With ωB97X-D3(BJ), we obtain for the transition state of the gas-phase ligand metathesis of CuCl with GeH4 yielding CuH and GeH3Cl (singlet path) a length of the forming Ge–Cl bond of 2.69 Å and a MBO(Ge···Cl) for the bond being formed of 0.33.